Calculated properties

Formula, Symmetry, Method, Remark, Enthalpy of formation [eV atom⁻¹]
IrCo2Ag, R-3m, vdW-DF-cx, doubtful: it includes the strain energy of another functional's geometry, 0.2